Compound & Case & Functional & Remark & Result \\
\hline
low-density amorphous structure of InGaZnO$_{4}$ at 4.75 grams per cubic centimetre & Ga atom (bonded to 4 O; 3.26 Å from the defect) at an O vacancy holding one H (charge +1; as H on metal; the missing O was bonded to 1 Ga and 2 Zn; nearest metals Ga at 1.8 Å, Zn at 2.1 Å, Zn at 2.8 Å, In at 3.1 Å and Ga at 3.7 Å) & LAK on r2SCAN geometries & such values missed their lab check; a learned potential made the glass & quadrupole coupling C_Q of ⁷¹Ga 20.7 MHz \\
a-SiO$_{2}$ with a surface OH coverage of 4.1 per nm² & reaction O-H* + HfCl4 → O-HfCl3* + HCl at a full inhibitor layer of dichlorodimethylsilane (bound by SiMe2Cl2 + H* → SiC2H6Cl* + HCl; 2.8 per nm²), 1.45 nm² cell, gas at 10 Pa & transition-state theory on ωB97M-V//r2SCAN+rVV10 & not checked against measurements; one patch of a glass that a learned potential made; the slab has a lower form; with estimated vibrations & Arrhenius activation energy of the reaction from the adsorbed state (250 °C) 0.73 eV; log10 of the rate constant of the reaction from the adsorbed state in s⁻¹ (250 °C) 6.1; log10 of the reverse rate constant in s⁻¹ (250 °C) 9.1; Arrhenius activation energy of desorption of the gaseous product (250 °C) 0.36 eV; log10 of the rate constant of desorption of the gaseous product in s⁻¹ (250 °C) 12.2; log10 of the reaction probability per collision (250 °C) -6.0 \\